First-principles data

compound; space group; system; functional; remark; atomic spin population (Voronoi partitioning) [electrons]
monoclinic hafnium oxide; #14; defect pair of an yttrium-for-hafnium substitution and a hydrogen interstitial defect, charge -1, spin 1/2, about C1 symmetry, nucleus: Hf with 7 O at 2.05 to 2.24 Å, 3.54 Å from the atom with the most spin; DD-PBE0 on HSE06 geometries; this charge is never the stable one; 0.011
4H-silicon carbide; #186; defect pair of a chlorine-for-carbon substitution and a nitrogen-for-carbon substitution, 4H polytype, charge +1, spin 1/2, on the hexagonal site of C and the hexagonal site of C, about C1 symmetry, nucleus: Si with 3 C at 1.83 Å, 1 Cl at 2.43 Å and 2 Si at 2.64 Å, with the most spin; r²SCAN on HSE06 geometries; -; 0.308